{"compound": "trigonal Ba3Bi2TeO9", "space_group": "No. 165", "method": "r²SCAN", "strain at the best simple match to Ge(001) [%]": 23.4}